First-principles data

ωB97M-V//ωB97X-D3(BJ) gives the gas-phase dissociation Co(SiH3)(CO)2⁺ (rearranged) → Co(SiH3)(CO) + CO⁺ (remark: not checked against measurements) a ΔE of dissociation at 0 K of 7.97 eV.
ωB97M-V//ωB97X-D3(BJ) gives the gas-phase dissociation AlCl(OSiMe3)⁻ → AlCl + OSiMe3⁻ (remark: not checked against measurements) a ΔE of dissociation at 0 K of 2.75 eV.
ωB97M-V//ωB97X-D3(BJ) gives the gas-phase dissociation ZnEt(NHtBu)⁻ → Zn(NHtBu) + C2H5⁻ (remark: not checked against measurements; the ion is at best metastable) a ΔE of dissociation at 0 K of 2.92 eV.
ωB97M-V//ωB97X-D3(BJ) gives the gas-phase dissociation Al(O)H⁺ → AlO + H⁺ (remark: not checked against measurements) a ΔE of dissociation at 0 K of 6.90 eV.